{"compound": "Ti3AlC", "space_group": "R-3m", "system": "S substituting for C, 1 in 7", "method": "DFT (r2SCAN)", "ΔE_sub [eV]": 0.87}